transition-state theory on ωB97M-V//r2SCAN+rVV10 gives (diisopropylamino)silane adsorbed on methylated amorphous SiO₂ as a model for SiOCH, with 2.8 Si–CH₃ nm⁻² and 1.4 OH nm⁻² (1.45 nm² cell, gas at 10 Pa) (remark: not checked against measurements; one patch of a glass that a learned potential made; the slab may have a lower form) a log₁₀ of the equilibrium fractional surface coverage of the undissociated molecule at 250 °C, reactions excluded of -7.7.